Calculated properties

PBE run on MoO5W (#38) finished: heat of formation = -2.01 eV atom⁻¹
rev-vdW-DF2 run on Cs2AlGaS4 (C2), -1.2% biaxial strain in the (001) plane finished: calculated minimum direct energy gap = 3.080 eV
PBE0+D3(BJ) run on AlGa2InP4 (#160) finished: calculated minimum direct energy gap = 2.458 eV
rVV10 run on Li2PbSn (#123), -1.5% axial strain in the [110] direction finished: calculated band-gap energy = 0.00 eV
revPBE+U run on Fe3Ru3Si4Y2 (#10) finished: net spin moment = 0.35 μ_B/atom
PBE run on Co2NiPt (#47) finished: DOS within ~0.2 eV of E_F = 1.067 states/eV per atom, average Fermi velocity = 3.001 10⁵ m/s, spin polarisation of the electronic states near the Fermi level = -70.17 %, maximum atom-resolved spin moment = 1.767 Bohr magnetons
r2SCAN run on Pt6Si5 (#11), -3% axial strain in the [010] direction finished: cell volume per atom = 15.2 Å^3/atom
vdW-DF-cx run on GeO7SiY2 (#8) finished: electron effective mass m* = 0.48 m_e